compound & system & functional & remark & lowest segregation energy, referenced to a substitutional site in bulk Si (negative values favour segregation) [eV] \\
\hline
substitutional B in the Σ5 (310) symmetric tilt grain boundary about [001] in diamond-cubic Si & charge -1, one solute atom per 0.94 nm² & DFT (PBEsol) & not checked against measurements; no finite-size charge correction & -0.17 \\